Calculations on a (001)-oriented surface of Sc₂TaNbGe₂ (P4̄m2) (14.7 Å thick layer) with GGA-PBEsol yield a density of states N(E) averaged over approximately EF ± 0.2 eV of 0.873 states/eV per atom.
Calculations on a (110)-oriented surface of TiTa₂Ru₄Al (P4/mmm) (8.7 Å thick layer) with r2SCAN+SOC yield a density of states N(E) averaged over approximately EF ± 0.2 eV of 0.507 states/eV per atom.
With r²SCAN, we obtain for MnAuAg (I4mm) a density of states N(E) averaged over approximately EF ± 0.2 eV of 0.334 states/eV per atom, an avg. Fermi velocity vF of 8.098 10⁵ m/s, a degree of spin polarisation around EF of -19.60 % and a largest on-site spin moment of 4.232 μ_B.
With WC, we obtain for a (100)-oriented surface of BaFeRhAs₂ (I4̄m2) (4.0 Å thick layer) (remark: doubtful) a density of states N(E) averaged over approximately EF ± 0.2 eV of 0.822 states/eV per atom and a degree of spin polarisation around EF of -26.65 %.
Calculations on a (010)-oriented surface of BaAg₅Ga₂ (Immm) (11.3 Å thick layer) with WC (remark: doubtful) yield a density of states N(E) averaged over approximately EF ± 0.2 eV of 0.526 states/eV per atom.
Calculations on a (111)-oriented surface of Ni₂B (Fm3̄m) (8.3 Å thick layer) with r2SCAN+rVV10 yield a density of states N(E) averaged over approximately EF ± 0.2 eV of 0.366 states/eV per atom.
With HSE, we obtain for a (100)-oriented surface of FeCoPt (I4mm) (5.3 Å thick layer) a density of states N(E) averaged over approximately EF ± 0.2 eV of 0.372 states/eV per atom, a degree of spin polarisation around EF of -29.36 % and a largest on-site spin moment of 3.411 μ_B.
With r²SCAN, we obtain for a (101)-oriented surface of Nb₅AlSn₂ (I4/mcm) (6.9 Å thick layer) a density of states N(E) averaged over approximately EF ± 0.2 eV of 0.832 states/eV per atom.